First-principles data

Ti4Si3Ge (space group P2/m); r2SCAN; D(E) averaged from about 0.2 eV below to about 0.2 eV above E_F 0.477 states/eV per atom
ZrMoN2 (space group P-3m1, trigonal); SCAN (remark: doubtful); D(E) averaged from about 0.2 eV below to about 0.2 eV above E_F 0.298 states/eV per atom
ordered Nb0.75Ta0.25N (space group Pm-3m, cubic); WC (remark: doubtful); D(E) averaged from about 0.2 eV below to about 0.2 eV above E_F 0.420 states/eV per atom
RuSi2 (space group I4/mmm, tetragonal); AM05; D(E) averaged from about 0.2 eV below to about 0.2 eV above E_F 0.628 states/eV per atom; average Fermi velocity 4.827 10⁵ m/s
Ga2CuSn (space group Pmm2, orthorhombic); LDA; D(E) averaged from about 0.2 eV below to about 0.2 eV above E_F 0.314 states/eV per atom
NbW2Ge3Si3 (space group I4mm, tetragonal); r2SCAN+rVV10; D(E) averaged from about 0.2 eV below to about 0.2 eV above E_F 0.234 states/eV per atom
CoZnOTe (space group R3m, rhombohedral); r2SCAN; D(E) averaged from about 0.2 eV below to about 0.2 eV above E_F 0.425 states/eV per atom; average Fermi velocity 2.620 10⁵ m/s
rutile-type RuO2, -0.5% [001] uniaxial strain; PBE; D(E) averaged from about 0.2 eV below to about 0.2 eV above E_F 0.557 states/eV per atom
TiNbCN (space group P4/mmm, tetragonal); PBEsol; D(E) averaged from about 0.2 eV below to about 0.2 eV above E_F 0.376 states/eV per atom; average Fermi velocity 7.274 10⁵ m/s
In3AlP4 (space group I-43m); LDA; D(E) averaged from about 0.2 eV below to about 0.2 eV above E_F 0.363 states/eV per atom
Pt2Co2SiGe3 (space group Pm, monoclinic); revTPSS; D(E) averaged from about 0.2 eV below to about 0.2 eV above E_F 0.203 states/eV per atom
Ag2CuSn (space group Pmn2_1, orthorhombic); MS2; D(E) averaged from about 0.2 eV below to about 0.2 eV above E_F 0.269 states/eV per atom
GeSiBi2Cl2 (space group Pmm2, orthorhombic); PBEsol+D3(BJ) (remark: doubtful); D(E) averaged from about 0.2 eV below to about 0.2 eV above E_F 0.326 states/eV per atom
VTe2, atomically thin sheet; PBE (remark: doubtful); D(E) averaged from about 0.2 eV below to about 0.2 eV above E_F 0.601 states/eV per atom; spin polarisation near the Fermi level 5.97 %
TiVO4 (space group Cmmm, orthorhombic); LDA; D(E) averaged from about 0.2 eV below to about 0.2 eV above E_F 0.511 states/eV per atom; spin polarisation near the Fermi level 88.83 %; largest on-site spin moment 0.891 Bohr magnetons
FeAl2B6 (space group C2/m, monoclinic); r2SCAN; D(E) averaged from about 0.2 eV below to about 0.2 eV above E_F 0.163 states/eV per atom; spin polarisation near the Fermi level -4.76 %; largest on-site spin moment 2.502 Bohr magnetons